First-principles data

compound  system  functional  remark  result
monoclinic HfO2(001) on amorphous SiO2  O atom (bonded to 4 Hf at 2.08 to 2.22 Å; 2.6 Å from the defect's centre; 2.4 Å into the monoclinic HfO2 from the interface) at an O vacancy (charge -2; 3.4 Å into the monoclinic HfO2 from the interface) in a stack  HSE06 ΔSCF  atoms' shifts narrowly missed their lab check; one small model of the interface  O 1s binding energy shift with respect to the average peak position within the monoclinic HfO2 without the defect -0.07 eV
HfO2/SiO2 on Si(110)  O atom (bonded to 2 Si at 1.57 to 1.59 Å with an angle of 161°; 2.3 Å from the defect's centre; 0.2 Å into the amorphous HfO2 from the SiO2/HfO2 interface nearest the channel's lower face) at interstitial H (charge -1; 0.3 Å into the amorphous HfO2 from the SiO2/HfO2 interface nearest the channel's lower face) in a stack  r2SCAN ΔSCF on HSE06 geometries  atoms' shifts narrowly missed their lab check; one small model of the interface  defect-induced shift in the O 1s binding energy of the same atom -0.87 eV